[r2SCAN] trigonal CrMoN2 [P-3m1] (remark: doubtful): density of states within about 0.2 eV of the Fermi energy = 0.655 states/eV per atom, ⟨vF⟩ = 4.538 10⁵ m/s
[PBE] cubic BaFeO3 [Pm-3m], +0.5% biaxial strain in the (001) plane: density of states within about 0.2 eV of the Fermi energy = 0.229 states/eV per atom, spin polarization near the Fermi level = -22.26 %, largest on-site spin moment = 2.853 μ_B, strain energy = 0.476 meV atom⁻¹, average in-plane normal stress (+ tensile, − compressive) = 0.953 GPa
[PBE] cubic LiAg2Cd [Fm-3m]: density of states within about 0.2 eV of the Fermi energy = 0.313 states/eV per atom, ⟨vF⟩ = 11.47 10⁵ m/s
[PBEsol] hexagonal TaReS2Se2 [P-6m2]: density of states within about 0.2 eV of the Fermi energy = 0.748 states/eV per atom